When W at the (20-21)[1-210] symmetric tilt grain boundary of hcp Ru (substituting for Ru 2.4 Å from the boundary plane, one solute atom per 0.72 nm²) is calculated with r2SCAN meta-GGA (remark: this method missed its lab check), the impurity segregation energy with respect to the substitutional position in bulk Ru (negative = attractive) is -0.05 eV.